With HSEsol, we obtain for CrS (space group P63/mmc) (remark: not the ground state) a net magnetic moment of 2.00 μB/atom.